Simulation summary

Formula; Case; Functional; Remark; Result
3C-SiC:P (F-43m, [P] = 1.5×10²¹ cm⁻³, 3.12% of C sites); periodically doped with neutral impurities, r2SCAN cell parameters from before doping, excluding SOC; r2SCAN meta-GGA; not checked against measurements; number of free electrons per dopant 1
O vacancy near the amorphous-Al2O3/bixbyite-In2O3(001) interface; 1.2 Å into the amorphous Al2O3 from interface 1, total charge +2, reaction: H in the O vacancy + H on a nearby anion → the vacancy + H2; r2SCAN + transition-state theory with a kT/h prefactor; "one path at one site in one model; the reactants have a lower arrangement; not checked against measurements"; "log10 of the zero-point-corrected forward rate per second (at 125 °C) 6.9; log10 of the zero-point-corrected forward rate per second (at 400 °C) 9.6"
t-phase Hf0.5Zr0.5O2 (space group P42/nmc) with 12.5 cation% Lu and 12.5 cation% Nb; stress-free, Hf12Zr12Lu4Nb4O64 SQS supercell, one configuration; r2SCAN+rVV10; -; "effective coordination number of Lu 7.6; mean bond length of Lu 2.276 Å; effective coordination number of Hf 6.8; mean bond length of Hf 2.144 Å; effective coordination number of Zr 6.7; mean bond length of Zr 2.150 Å"
gas-phase oxidative addition CuCp + NH3 → CuH(NH2)Cp; -; transition-state theory with Eckart tunneling on r2SCAN-D4//ωB97X-D3(BJ); "the same calculation in ωB97M-V missed its lab check on rates; needs a change of spin, so may be far slower; may be far slower at low pressure; the pair may be trapped as a complex; a path in another spin may be far faster"; "log10 of the rate constant in cm³ molecule⁻¹ s⁻¹ (100 °C, triplet path, high-pressure limit) -33.1; log10 of the rate constant in cm³ molecule⁻¹ s⁻¹ (200 °C, triplet path, high-pressure limit) -28.6; log10 of the rate constant in cm³ molecule⁻¹ s⁻¹ (300 °C, triplet path, high-pressure limit) -25.6; log10 of the rate constant in cm³ molecule⁻¹ s⁻¹ (400 °C, triplet path, high-pressure limit) -23.4"
uncovered (0001) face of ruthenium; "C atom (in C9H9O3Ru; bonded to 3 C and Ru) of the adsorbed product of the step Ru(dmbd)(CO)3 → C9H9O3Ru* + H* (Ru(dmbd)(CO)3 dissociates at a C-H bond of one of the diene's methyls; dmbd = 2,3-dimethylbutadiene), coverage 0.99 × 10¹⁴ cm⁻²"; r2SCAN+rVV10; the product may have lower forms; "shortest bond length C-C 1.45 Å; longest bond length C-C 1.47 Å; bond length C-Ru 2.39 Å; height above the adsorbate-free surface's top heavy atom 2.3 Å"
bare (100) face of TiN; "reaction Ru(PhEt)(Et-chd) → Ru(PhEt)* + Et-chd* (Ru(PhEt)(Et-chd) = (1-ethyl-1,4-cyclohexadiene)(ethylbenzene)ruthenium) at a full inhibitor layer of butylphosphonic acid (bound by BuPO3H2 → PC4H10O3* + ½ H2; 5.6 per nm²), 1.78 nm² supercell"; optB88-vdW//r2SCAN+rVV10; "not checked against measurements; a structure isn't fully relaxed; a surface atom is drawn up, over an unknown barrier; from a constrained structure, not a true saddle; its electronic state is in doubt"; "transition-state energy (relative to the separated reactants) 10.26 eV; activation barrier (from the adsorbed state) 10.96 eV; shift of the transition-state energy by the inhibitor (inhibited less uninhibited surface, each at its best site) 10.28 eV"
the gas-phase ion-pair formation e⁻ + NbF → Nb⁺ + F⁻ + e⁻; -; B2GP-PLYP-D3(BJ)//ωB97X-D3(BJ); "not checked against measurements; an atom's spin-orbit lowering may be too small"; thermochemical threshold energy at 0 K 9.20 eV
three-coordinated Si defect (2 × Si, 1 × O neighbors) near the interface of Si(001) with a SiO2/HfO2 stack, SiO2 next to the Si; 0.6 Å into the Si from interface 1, the upper (001) face of Si against SiO2, total charge 0, reaction: Si-H → H in one of that atom's back bonds; HISS; "one path at one site in one model; the same calculation in HSE06 missed its lab check"; forward barrier 2.40 eV
4H-SiC(0001), with one H on each top Si atom, after adsorbing 12.2 O per nm²; removal of one surface atom as SiO(g), 0.98 nm² surface cell; HSE06//r2SCAN+rVV10; "not checked against measurements; a rebuilt layer, which a real surface needn't reach; an upper bound; on the hexagonally stacked one of this polytype's two terraces"; removal energy (at the easiest site found, with any ligands taken from the surface) 11.30 eV
solid C11H23ClGeN2 (SMILES CC(C)[N]1C(C(C)(C)C)=[N+](C(C)C)[Ge-]1[Cl]); molecular crystal, SG C2/c, 4 f.u./primitive cell, disordered structure treated as ordered; rev-vdW-DF2; "this method missed its lab check on differences between like compounds; this functional's sublimation energies depend on the pseudopotentials"; "static sublimation energy (no vibrations) 108.6 kJ/mol; sublimation enthalpy at 298 K (estimated as the static energy minus 2RT) 103.7 kJ/mol; energy to separate the crystal into unrelaxed molecules 113.4 kJ/mol; energy change of a free molecule on relaxing from its shape in the crystal -4.8 kJ/mol"
Nb–F bond scission of NbF* to Nb* + F* over the Si termination of NbSi2(10-12); -; harmonic transition-state theory on rev-vdW-DF2; "this method missed its lab check on barriers; the saddle has no imaginary mode on a rigid slab; an earlier saddle may be higher"; "log10 of the forward rate constant in s⁻¹ (200 °C) 3.1; log10 of the forward rate constant in s⁻¹ (300 °C) 4.8; log10 of the forward rate constant in s⁻¹ (400 °C) 6.0"
amorphous MoO3 slab with a surface OH density of 4.1 per nm², modeling the native oxide on molybdenum; "reaction O-H* + Ru(tmm)(CO)3 → O-Ru(CO)3(tmm·H)* (Ru(tmm)(CO)3 = tricarbonyl(trimethylenemethane)ruthenium) at a full inhibitor layer of 3-hexyne (bound by hexyne + H* → C6H11*; 2.7 per nm²), less one molecule per cell,, 1.46 nm² supercell"; HSE06-D3(BJ)//r2SCAN+rVV10; "not checked against measurements; a surface atom is drawn up, over an unknown barrier; an unconfirmed saddle; one patch of a glass that a learned potential made"; "transition-state energy (relative to the separated reactants) 0.95 eV; activation barrier (from the adsorbed state) 1.77 eV; shift of the transition-state energy by the inhibitor (inhibited less uninhibited surface, each at its best site) 0.97 eV"
gaseous VOCl; name: chlorooxovanadium; binary-encounter-Bethe (BEB) theory on Hartree-Fock orbitals with an ωB97M-V threshold; "not checked against measurements; Hartree-Fock's electronic state may differ from DFT's"; "peak total electron-impact ionization cross section 7.75 Å²; electron energy at the peak of the ionization cross section 82 eV"
amorphous In-Ga oxide (In:Ga = 3:1); O atom (bonded to 4 In at 2.12 to 2.28 Å), defect-free, quenched sample 1; r2SCAN meta-GGA; "such values missed their lab check; a learned potential made the glass"; "quadrupole coupling C_Q of ¹⁷O -2.23 MHz; field-gradient asymmetry η 0.55"
baddeleyite-type (P21/c) HfO2 with Si substituting 3.12% of the cations and uncompensated vacancies on 3.12% of the O sites; stress-free, Hf31SiO62 SQS supercell, one configuration; r2SCAN meta-GGA; not checked against measurements; "shortest edge of the pseudocubic cell 5.129 Å; middle edge of the pseudocubic cell 5.152 Å; longest edge of the pseudocubic cell 5.310 Å"
polar orthorhombic (Pca21) Hf0.5Zr0.5O2 with Al on 12.5% of the cation sites, Ce on 6.25% of the cation sites and compensating vacancies on 3.12% of the O sites; stress-free, one quasi-random Hf13Zr13Al4Ce2O62 cell, single domain, axis 1 the long one and 3 along the polarization as counted from fluorite; DFT-LDA; not checked against measurements; "elastic constant C44 68 GPa; elastic constant C55 60 GPa; elastic constant C66 92 GPa"